Calculated properties

wurtzite AlN (P63mc), Ti on Al's site, charge 0, spin 1/2, about Cs symmetry, nucleus: Ti with 4 N at 1.96 to 2.06 Å, part of the defect and with the most spin by DD-PBE0 on HSE06 geometries (remark: transition-metal guests' couplings missed their lab check; much of the isotropic part may be the PAW potential's error; the orbital term is left out, and may be large) → A_iso(⁴⁷Ti) 35.6 MHz
tetragonal SrTiO3 (I4/mcm), Ag on Ti's site, charge -1, spin 1, about C1 symmetry, nucleus: Ti with 6 O at 1.88 to 2.05 Å, 3.93 Å from the atom with the most spin, mean of 2 alike by PBEsol on HSE06 geometries (remark: hardly checked against measurements for such a metal; some of the distortion may be the host's own) → A_iso(⁴⁷Ti) -4.13 MHz, dipolar hyperfine constant T for ⁴⁷Ti (A∥ = a_iso + 2T) -1.18 MHz
rutile TiO2 (P42/mnm), W on Ti's site, charge 0, spin 1, about Cs symmetry, nucleus: Ti with 6 O at 1.99 to 2.06 Å, with the most spin by PBEsol on HSE06 geometries (remark: hardly checked against measurements for such a metal; much of the isotropic part may be the PAW potential's error; the orbital term is left out, and may be large) → A_iso(⁴⁷Ti) 6.87 MHz
m-HfO2, Ba–Ti defect pair (Ba(Hf)–Ti(Hf)), charge -3, spin 1/2, about C1 symmetry, nucleus: Ti with 6 O at 1.83 to 2.24 Å, part of the defect and with the most spin by PBEsol on HSE06 geometries (remark: transition-metal guests' couplings missed their lab check; much of the isotropic part may be the PAW potential's error; the orbital term is left out, and may be large) → A_iso(⁴⁷Ti) 37.0 MHz
β-Si3N4, Al–Ti defect pair (Al(Si)–Ti(Si)), charge 0, spin 1/2, about C1 symmetry, nucleus: Ti with 4 N at 1.83 to 1.89 Å, part of the defect, 4.48 Å from the atom with the most spin by hybrid DFT (HSE06) (remark: transition-metal guests' couplings missed their lab check) → A_iso(⁴⁷Ti) 0.06 MHz, dipolar hyperfine constant T for ⁴⁷Ti (A∥ = a_iso + 2T) -0.04 MHz
beta-Ga2O3, Li–Ti defect pair (Li(Ga)–Ti(Ga)), charge +1, spin 1, on the Ga site with 4 O at a mean 1.84 Å and the Ga site with 6 O at a mean 2.00 Å, about C1 symmetry, nucleus: Ti with 6 O at 1.75 to 2.21 Å, part of the defect, 4.55 Å from the atom with the most spin by DD-PBE0 on HSE06 geometries (remark: transition-metal guests' couplings missed their lab check) → A_iso(⁴⁷Ti) 0.01 MHz, dipolar hyperfine constant T for ⁴⁷Ti (A∥ = a_iso + 2T) -0.06 MHz
monoclinic ZrO2 (No. 14), Hf–Ti defect pair (Hf(Zr)–Ti(Zr)), charge -1, spin 1/2, about C1 symmetry, nucleus: Ti with 7 O at 2.03 to 2.34 Å, part of the defect and with the most spin by PBEsol on HSE06 geometries (remark: transition-metal guests' couplings missed their lab check; much of the isotropic part may be the PAW potential's error; the orbital term is left out, and may be large) → A_iso(⁴⁷Ti) 31.3 MHz
ordered Hf0.5Zr0.5O2 (No. 7), Al–Ti defect pair (Al(Zr)–Ti(Hf)), polar orthorhombic phase, Hf and Zr in alternate (001) planes, charge 0, spin 1/2, about C1 symmetry, nucleus: Ti with 7 O at 1.89 to 2.60 Å, part of the defect, 3.21 Å from the atom with the most spin by DD-PBE0 on HSE06 geometries (remark: transition-metal guests' couplings missed their lab check; a lower, rearranged state exists) → A_iso(⁴⁷Ti) 0.25 MHz, dipolar hyperfine constant T for ⁴⁷Ti (A∥ = a_iso + 2T) -0.15 MHz